r2SCAN meta-GGA predicts that Y$_{2}$RuSnSi in C2/m, no. 12 has a Drude plasma energy ħΩ_p of 2.18 eV, an RMS Fermi velocity of 2.75 ×10⁵ m/s, a ρ·λ of 30.7 ×10⁻¹⁶ Ω m², a minimum unscreened plasma frequency of 1.62 eV, a Drude plasma energy (maximum over directions) of 2.58 eV and a resistivity–mean free path product along the best axis of 22.0 ×10⁻¹⁶ Ω m².
r²SCAN+rVV10 predicts that C$_{16}$H$_{9}$MnO$_{6}$ in P$\bar{1}$, no. 2 has a mean atoms-in-molecules (AIM) charge on Mn of 1.04 e, a mean atoms-in-molecules (AIM) charge on H of 0.17 e, a mean atoms-in-molecules (AIM) charge on C of 0.29 e and a mean atoms-in-molecules (AIM) charge on O of -1.22 e.
r²SCAN+U predicts that AgCu2RuF8 in P-1 has a mean atoms-in-molecules (AIM) charge on Ag of 0.83 e, a mean atoms-in-molecules (AIM) charge on Cu of 1.39 e, a mean atoms-in-molecules (AIM) charge on Ru of 1.89 e and a mean atoms-in-molecules (AIM) charge on F of -0.69 e.
r2SCAN meta-GGA gives MgNiGe2 in Cmcm an average QTAIM atomic volume of Mg of 6.2 Å3, an average QTAIM atomic volume of Ni of 15.9 Å3 and an average QTAIM atomic volume of Ge of 20.2 Å3.
r²SCAN+U+rVV10 shifted to the HSE06 gap predicts that TlMnInBr4 in P21/m has a direct absorption edge (α = 1 μm⁻¹) of 3.78 eV, a theoretical absorption edge offset above E$_{g}$ of 0.17 eV, a direct absorption edge (α = 10 μm⁻¹) of 4.01 eV, an absorption coefficient at 589 nm from direct transitions of 0.00 per μm and a maximum theoretical PV efficiency for a 0.5-micrometer-thick absorber (direct absorption only) of 0.4 %.
r²SCAN+rVV10 gives C$_{12}$H$_{10}$Li$_{2}$N$_{4}$O$_{10}$ in P2$_{1}$/m, no. 11 a mean atoms-in-molecules (AIM) charge on Li of 0.91 e, a mean atoms-in-molecules (AIM) charge on C of 0.96 e, a mean atoms-in-molecules (AIM) charge on O of -1.27 e, a mean atoms-in-molecules (AIM) charge on N of -1.29 e and a mean atoms-in-molecules (AIM) charge on H of 0.44 e.
r²SCAN+rVV10 gives Fr$_{2}$KYI$_{6}$ in Fm$\bar{3}$m, no. 225 a highest ν$_{NQR}$(I) of 55.3 MHz.
r²SCAN+rVV10 gives Ba$_{4}$Zn$_{3}$ in I4/mmm, no. 139 an average QTAIM atomic volume of Ba of 40.1 Å3 and an average QTAIM atomic volume of Zn of 36.8 Å3.